1. monoclinic HfO2 [P21/c], Zr on Hf's site next to interstitial O, charge -1, spin 1/2, about C1 symmetry, nucleus: Hf with 7 O at 2.05 to 2.24 Å, 3.18 Å from the atom with the most spin: DD-PBE0 on HSE06 geometries (remark: this charge is never the stable one; the isotropic part lacks core polarization) A_iso(¹⁷⁷Hf) -10.5 MHz, dipolar ¹⁷⁷Hf hyperfine coupling constant T (A∥ = a_iso + 2T) -0.38 MHz
2. Si(111), with one H on each top Si atom, ordered monolayer of the alkene C13H27N (Si-H* + R-CH=CH2 → Si-CH2CH2R*, R = 11-aminoundecyl): BEEF-vdW on rev-vdW-DF2 geometries (remark: this kind of calculation missed its lab check) optimal packing density among 3.13, 3.91 and 5.21 (lowest energy per molecule) 3.13 molecules/nm²